cubic C(110) on an AlN(11-20) substrate was studied in r2SCAN+rVV10, where its shortest interatomic distance across the interface equals 1.46 Å. Within PBEsol, Ca4Au3Pb (P4/mmm) is found to have a formation energy of -0.71 eV/atom. BaO(100) on an In2S3(001) substrate was studied in r2SCAN+rVV10, where its interfacial work of separation equals 0.868 J/m^2, its shortest interatomic distance across the interface equals 2.21 Å and its interface dipole equals -3.78 eV. Within r2SCAN+rVV10, Li2Se(110) on a Bi12GeO20(110) substrate is found to have an interfacial work of separation of 0.781 J/m^2, a shortest interatomic distance across the interface of 1.84 Å and an interface dipole of 0.395 eV. Within r2SCAN with HSE06 band edges, a CaSi/ZnSe(110) Schottky junction (remark: this method failed a lab check: a barrier's change between two contacts on one III–V crystal; this method failed a lab check: a barrier's change between two nitrides or other such compounds on Si or Ge) is found to have a Schottky barrier to the conduction band of 0.123 eV and a Schottky barrier to the valence band of 2.17 eV. Within r2SCAN+rVV10 with HSE06 band edges, P63/mmc Ti2GaC(0001) on Pnma MoO3(100) (remark: this method failed a lab check: a barrier's change between two metals on one substrate) is found to have a Schottky barrier to the conduction band of 0.181 eV and a Schottky barrier to the valence band of 3.02 eV. The (131) surface of Hf3P (Cmcm) was studied in r2SCAN, where its γ_surf equals 2.05 J/m^2. Within r2SCAN+rVV10, BaO2(001) on a CaZrO3(100) substrate is found to have an interfacial work of separation of 0.876 J/m^2, a shortest interatomic distance across the interface of 2.22 Å and an interface dipole of -1.86 eV. NaCl(100) on top of LaCuOS(001), fit 2 was studied in r2SCAN+rVV10 with HSE06 band edges, where its valence band offset ΔE_v (positive if lower in the substrate) equals -3.52 eV and its conduction band offset ΔE_c (positive if lower in the substrate) equals 0.311 eV. Within r2SCAN+rVV10, hexagonal CdS(10-10) on a RbLuS2(0001) substrate is found to have an interfacial work of separation of 0.323 J/m^2, a shortest interatomic distance across the interface of 3.50 Å and an interface dipole of 2.62 eV. MgF2(110) on top of ZnF2(100), fit 4 was studied in r2SCAN+rVV10 with HSE06 band edges, where its valence band offset ΔE_v (positive if lower in the substrate) equals -0.924 eV and its conduction band offset ΔE_c (positive if lower in the substrate) equals 2.55 eV. Within r2SCAN+rVV10 with HSE06 band edges, P-3m1 MgCl2(0001) on C2/m As2Te3(001), fit 2 is found to have a valence band offset ΔE_v (positive if lower in the substrate) of -4.12 eV and a conduction band offset ΔE_c (positive if lower in the substrate) of 2.22 eV.